DFT-HSE06 gives a Ge dopant on a Zn site (Ge_Zn) in zinc-blende ZnSe (net spin 0 μB at charge +2 and 1 μB at charge +1) a (+2/+1) defect level above the top of the valence band of 1.13 eV and a (+2/+1) defect level below the bottom of the conduction band of 1.30 eV. HSE06 + a hydrogenic model with r2SCAN's band mass predicts that an interstitial Au atom (Au_i) in galena (lead(II) sulfide) (remark: a lower state may be missing; spin-orbit coupling matters here, and is left out; less sure for a partly filled d or f shell; this method missed its lab check) has a (+1/0) defect level above the top of the valence band of 0.80 eV and a (+1/0) defect level below the bottom of the conduction band of 0.00 eV. DD-r2SCAN gives the F-Al pair (F_i–Al_Si) in 4H-silicon carbide (in its lowest form at each charge) (remark: the pair may not be bound; its two charges lie on unlike sites or axes; not checked against measurements) a (0/-2) defect level above the top of the valence band of 1.73 eV, a shift per unit pressure of the (0/-2) defect level measured from the valence band edge, ET − EV of 0 meV/GPa and a pressure coefficient of the energy separation from the (0/-2) level up to the CBM of 3 meV/GPa. G0W0@r2SCAN + r2SCAN+rVV10 relaxation energies predicts that Br on Sb's site in AlSb (F-43m) (remark: spin-orbit coupling matters here, and is left out; not converged with the cell's size; not checked against measurements) has a (+2/0) defect level above the top of the valence band of 0.97 eV. DD-RSH-CAM predicts that a Cl dopant on a Sb site (Cl_Sb) in Al4Sb3As (#215) (an ordered alloy) (remark: spin-orbit coupling matters here, and is left out) has a (+2/0) defect level above the top of the valence band of 0.71 eV and a (+2/0) defect level below the bottom of the conduction band of 0.77 eV. DFT-r2SCAN predicts that Fe on Ge's site in rutile GeO2 (P42/mnm) (in its lowest form at each charge) (remark: one charge would lose its carrier to a band; not checked against measurements) has a (+1/0) defect level above the top of the valence band of -0.11 eV, a shift per unit pressure of the (+1/0) defect level measured from the valence band edge, ET − EV of -6 meV/GPa and a pressure coefficient of the energy separation from the (+1/0) level up to the CBM of 57 meV/GPa. DFT-r2SCAN gives the vacancy-Be pair (V_As–Be_Ga) in ZB gallium arsenide (net spin 0 μB at charge +2 and 1 μB at charge +1) (remark: one charge is never the lowest (negative U); this method missed its lab check) a (+2/+1) defect level above the top of the valence band of 0.23 eV and a (+2/+1) defect level below the bottom of the conduction band of 0.73 eV. DD-RSH-CAM gives Pb on Zn's site in ZnTe (F-43m) (remark: spin-orbit coupling matters here, and is left out; a charge may not be stable) a (0/-1) defect level above the top of the valence band of 2.69 eV, a (0/-1) defect level below the bottom of the conduction band of 0.12 eV, a (-1/-2) defect level above the top of the valence band of 2.70 eV and a (-1/-2) defect level below the bottom of the conduction band of 0.11 eV.